When Bi substituting for Ge in La4Ge3 (I-43d) (1 in 12) is calculated with r2SCAN meta-GGA, the lattice constant a is 9.439 Å, the mean distance from the doped site to its 8 nearest neighbours is 3.371 Å and the change in volume per atom is 1.406 %.

We ran r2SCAN meta-GGA on a (110)-oriented ordered TaW0.2Mo0.8 surface (P4/mmm) (9.0 Å film) and found that its work function is 4.70 eV.

We ran HSE06 hybrid DFT on a (001)-oriented HgNa2F4 surface (C2/m) (15.3 Å film) and found that its mean distance to the nearest neighbour is 2.221 Å, its distance between the film's outermost nuclei is 12.87 Å and its shortest distance between two atoms is 2.145 Å.

We ran r2SCAN meta-GGA on V_Ag^{0} (site 4 of 5) in In3Ag5 (P3m1) (32-atom cell) and found that its density of states within about 0.4 eV of the Fermi level is 0.316 states/eV per atom.

When the (100) surface of SrAg2GaSi (I4mm) (4.4 Å film) is calculated with DFT (PBEsol), the mean distance to the nearest neighbour is 2.599 Å, the distance between the film's outermost nuclei is 2.955 Å and the shortest distance between two atoms is 2.443 Å.

When Ti_Hf in HfSe (I41md) (1 in 18) is calculated with HSE06 hybrid DFT (remark: doubtful: the k-points may have missed a band edge, or a crossing of bands), the theoretical widest gap near the Fermi level is 0.230 eV and the theoretical gap between filled and empty levels is 0.230 eV.

We ran MACE-MPA-0 (machine-learned potential) on ZnK4Sb2 (R-3m) and found that its elastic constant C44 is 3.97 GPa, its Poisson's ratio (Hill average) is 0.296, its longitudinal speed of sound in a polycrystal is 2.849 km/s, its transverse speed of sound in a polycrystal is 1.534 km/s and its elastic Debye temperature is 144.8 K.

We ran HSE06 hybrid DFT on In substituting for Sn (8-fold site) in Rh5Sn3 (Cmmm) (1 in 12) and found that its substitution energy is 0.43 eV.

When V_Mo^{0} in MoZrSeTe3 (P3m1) (24-atom cell, from the pure elements) is calculated with rVV10, the defect formation energy is 2.57 eV.

When a (10-10)-oriented In3AgPt2Y3 surface (P-62m) (13.3 Å film) is calculated with r2SCAN meta-GGA, the work function is 3.48 eV.

When VNb3Ta2Ge4 (Amm2) is calculated with DFT (PBEsol), the volume is 15.9 Å³ per atom.

We ran r²SCAN-L on ScPd4As2 (P42/mnm) (remark: doubtful: it includes the strain energy of another functional's geometry) and found that its energy of formation is -0.55 eV per atom.